Calculated properties

Crystal  Space group  System  Method  Remark  Result
Mg3MoP4  Pmn21  +1% uniaxial strain along [100]  DFT-PBEsol  -  volume 23.4 Å³/atom
Cr6AlGaN2  Fm-3m  -  rMS-RPBEl  -  density of states within about 0.2 eV of the Fermi level 0.916 states/eV per atom
AgAl6IrTi  P4mm, tetragonal  -  DFT-PBEsol  -  density of states within about 0.2 eV of the Fermi level 0.401 states/eV per atom; shear modulus (Hill average) 51.65 GPa; Young's modulus (Hill average) 132.7 GPa; elastic constant C11 209.8 GPa; elastic constant C12 15.76 GPa; elastic constant C13 75.35 GPa
ordered Sr0.5Ca0.5PtGe3  Amm2, orthorhombic  at the lattice parameters of BaSrPt2Ge6  PET-OMat-S (machine-learned potential)  without LO-TO splitting  highest zone-center phonon 225 cm-1
AsBeLi  P63mc, hexagonal  -  DFT-PBEsol  -  formation energy -0.47 eV/atom
CCr2Ga  C2/m, monoclinic  -  DFT (r2SCAN)  -  density of states within about 0.4 eV of the Fermi level 0.677 states/eV per atom; spin polarisation near the Fermi level 49.13 %; largest spin moment on one atom 2.043 μB
Cu4Si  Im-3m, cubic  -  hybrid DFT (HSE06)  -  calculated band gap 0.00 eV
rhombohedral KNbO3  R3m, rhombohedral  ε_[11-20] = +4.5%, uniaxial  AM05  -  calculated band gap 2.32 eV
CuRbS  Cmcm, orthorhombic  -  r2SCAN+D4  -  calculated smallest direct gap 1.933 eV
NaCaLaBr6  P3  -  DFT-PBEsol  doubtful  hole mass (harmonic mean over directions) 0.835 m_e
ordered Zr0.5Ti2.5GaN  Amm2, orthorhombic  -  hybrid DFT (HSE06)  -  calculated band gap 0.00 eV
In2Ni  I4/mcm, tetragonal  -  DFT (LDA)  doubtful  density of states within about 0.2 eV of the Fermi level 0.434 states/eV per atom
NNbV2  C2/m, monoclinic  -  PET-OMat-S (machine-learned potential)  -  volume 12.6 Å³/atom
Cd3HfMg3O8  C2/m, monoclinic  -  optB88-vdW  -  energy of mixing from Mg6HfO8 and Cd6HfO8 in the Fm-3m structure 75.81 meV/atom
BrCaNSr  P63mc, hexagonal  -  DFT-PBEsol  -  lowest optical phonon at the zone centre (negative if imaginary) 50.14 cm⁻¹; mean electronic relative permittivity 5.135; long-wavelength refractive index (mean over directions) 2.266
CsRb2Ir3Se6  Cm  -  DFT (r2SCAN)  without LO-TO splitting  highest zone-center phonon 220 cm-1